Simulation summary

compound & symmetry & case & functional & magnetization M [μ_B/atom] \\
\hline
ordered MnP0.5As0.5 & Pmn21 & +3% (001) biaxial strain & DFT (PBE) & 0.8 \\
MnTe & P63/mmc & +2.4% biaxial strain in the (0001) plane, other dimensions held & DFT-LDA & 1.0 \\